DFT results

[hybrid DFT (HSE06)] orthorhombic Y2Au3Zn4Al in C222: density of states N(E) averaged over approximately EF ± 0.4 eV = 0.391 states/eV per atom
[DFT (PBEsol)] delta′-NbN, Re replacing Nb, 1 in 18: density of states N(E) averaged over approximately EF ± 0.4 eV = 0.205 states/eV per atom
[HSE12s] orthorhombic CaPt2GaSi in Cmme: density of states N(E) averaged over approximately EF ± 0.4 eV = 0.445 states/eV per atom
[vdW-DF2] orthorhombic Ag2C2N2TeS in Pmn21 (remark: doubtful: it includes the strain energy of another functional's geometry): mixing energy relative to AgCNS and AgCNTe in the Pnnm structure = 12.88 meV per atom
[DFT (r2SCAN)] (001)-oriented monoclinic Cr2ZrS4 surface in C2/m, 10.8 Å film: work function Φ = 4.46 eV
[PBEsol+DMFT] YNi4As2 in P42/mnm, neutral Y vacancy, 28-atom cell: largest long-lived d-shell local moment in the paramagnetic state = 0.117 μ_B, instantaneous d-shell moment (maximum over sites) = 1.014 μ_B
[LAK] tetragonal SrTiO3 in I4/mcm, N replacing O (6-fold site), 16.7% N: total magnetization of the cell = 1 μ_B, maximum local spin moment = 0.578 μ_B
[r2SCAN+rVV10] Sc3Hf3MnTeSe in P-6 (remark: doubtful): mean atomic volume = 20.4 Å^3/atom
[PBEsol+DMFT] tetragonal MnRh4NiGa2 in P4/mmm, Zn replacing Ni, 1 in 4: largest long-lived d-shell local moment in the paramagnetic state = 3.897 μ_B, instantaneous d-shell moment (maximum over sites) = 4.017 μ_B
[DFT (LDA)] tetragonal Ag2In3 in P4/mbm (remark: doubtful): density of states N(E) averaged over approximately EF ± 0.2 eV = 0.377 states/eV per atom
[DFT (r2SCAN)] (010)-oriented monoclinic BaPt2InSn surface in P21/m, 4.7 Å film: γ_surf = 0.72 J/m2
[DFT (PBEsol)] HgAlSCl in P3m1, (11-20) surface, 5.4 Å film: γ_surf = 0.18 J/m2
[MACE-MPA-0+D3(BJ) (machine-learned potential)] LiNbSO in C2/m (remark: doubtful: the cell and its end members may not have kept one structure): mixing energy relative to LiNbO2 and LiNbS2 in the P63/mmc structure = 144.1 meV per atom
[r2SCAN+rVV10] SnBGe10 in P1, far pair (remark: doubtful: it includes the strain energy of another functional's geometry): energy change ΔE on forming the pair from isolated defects = 0.112 eV
[r2SCAN+D3(BJ)-ATM] (11-20)-oriented rhombohedral In5N3P2 surface in R3m, 5.6 Å film: γ_surf = 0.96 J/m2
[HISS] monoclinic SrAlNbO5 in C2/c, neutral Sr interstitial, 32-atom cell: computed largest gap near EF = 4.000 eV, computed E_LUMO − E_HOMO = 1.837 eV
[HSEsol] monoclinic Sn2Ge2S3Se5 in Pm: computed direct band gap = 1.154 eV
[DFT (PBEsol)] monoclinic YFe4Ni8 in C2/m, neutral interstitial O, 26-atom cell (remark: doubtful: it relaxed to a cell whose proportions differ from the given one's by over 8%): density of states N(E) averaged over approximately EF ± 0.4 eV = 1.052 states/eV per atom, electron spin polarization in an energy window around EF = -40.16 %, total magnetization of the cell = 26.7 μ_B, maximum local spin moment = 2.389 μ_B
[HSE06+D3(BJ)] rhombohedral Ta4MoSSe9 in R3m, neutral S-on-Se antisite (site 1 of 9), 45-atom cell: density of states N(E) averaged over approximately EF ± 0.4 eV = 0.443 states/eV per atom
[DFT (LDA)] GeSiC3 in Cm, neutral Ge-on-Si antisite, 50-atom cell: density of states N(E) averaged over approximately EF ± 0.4 eV = 0.091 states/eV per atom
[v2-sregTM] (100)-oriented tetragonal Pd3Au surface in I4/mmm, 7.9 Å film: work function Φ = 5.23 eV
[DFT (PBEsol)] monoclinic ZrSi2 in C2/c, Sr replacing Zr, 1 in 10: density of states N(E) averaged over approximately EF ± 0.4 eV = 0.217 states/eV per atom
[EAM (force field)] hexagonal WNi3 in P63/mmc: mean atomic volume = 11.7 Å^3/atom
[SOGGA] YbH2O2Cl in P21/m, (010) surface, 3.5 Å film (remark: 4f levels left out): CBM depth below vacuum = 2.00 eV
[r2SCAN+D3(BJ)] orthorhombic ScCuZrSe4 in Imma, neutral Se vacancy (next to 1 Cu, 1 Sc and 2 Zr), 28-atom cell: computed largest gap near EF = 0.208 eV, computed E_LUMO − E_HOMO = 0.000 eV
[DFT (r2SCAN)] ZrRuSb in F-43m, (110) surface, 6.6 Å film: average nearest-neighbor distance = 2.611 angstrom, slab thickness between the outermost nuclei = 4.552 angstrom, shortest interatomic distance = 2.566 angstrom
[hybrid DFT (HSE06)] (101)-oriented tetragonal Co4CuAl5 surface in P4/mmm, 11.1 Å film: net magnetization = 0.36 μB per atom
[DFT (r2SCAN)] (001)-oriented tetragonal Ir5Rh4 surface in I4/mmm, 5.7 Å film (remark: doubtful): density of states N(E) averaged over approximately EF ± 0.2 eV = 1.382 states/eV per atom
[hybrid DFT (HSE06)] AcOCl in P4/nmm, (100) surface, 6.3 Å film: computed direct band gap = 4.921 eV
[DFT (LDA)] rhombohedral β-CuCNS, Se replacing Cu, 1 in 16 (remark: doubtful): total magnetization of the cell = 0.004 μ_B, maximum local spin moment = 0.000 μ_B
[hybrid DFT (HSE06)] (100)-oriented monoclinic Zn2Cr3O8 surface in C2/m, 4.7 Å film: net magnetization = 0.46 μB per atom
[DFT (r2SCAN)] tetragonal Mg4ScZn5 in P4/mmm: length of lattice vector a = 3.264 angstrom, c = 16.44 angstrom